Calculated properties

PBEsol run on HfO2: the (−111) surface of monoclinic HfO2 with 4 H added and 1 O removed, structure 6f7a7d finished: energy from the start = 0.73 eV
PBEsol run on SiC: 4H-SiC with 1 N added, and 1 C and 1 Si removed, in charge state −1, structure 3ad39d finished: energy from the start = -1.77 eV
PBEsol run on Si: silicon with 2 C, 1 Ge and 1 H added, and 1 Si removed, in charge state −1, structure df4eec finished: energy from the start = -0.66 eV
r²SCAN run on SiO2: α-quartz with 1 N and 3 O added, in charge state −1, structure 547f83 finished: energy from the start = -8.18 eV